SrCuSn3 in Cmcm | DFT-r2SCAN | cell volume per atom: 26.1 A^3/atom
YCe2K3O6 in C2/m | r2SCAN+U | avg. Bader charge (K): 0.81 e | avg. Bader charge (Ce): 2.02 e | avg. Bader charge (Y): 2.17 e | avg. Bader charge (O): -1.44 e
GaIrFe2 in F-43m | DFT-r2SCAN | wavelength of the reflectance dip: 440 nm | reflectance R(λ_dip): 39 %
Hg2Ag2Te3O12 in P2_1/c | DFT-r2SCAN | modulus of elasticity in shear: 29.2 GPa | elastic modulus (E): 77.3 GPa | Poisson ratio (ν): 0.33 | density ρ: 7.48 g/cm^3 | incompressibility K: 65.3 GPa | universal anisotropy index (5G_V/GR + KV/KR − 6): 2.5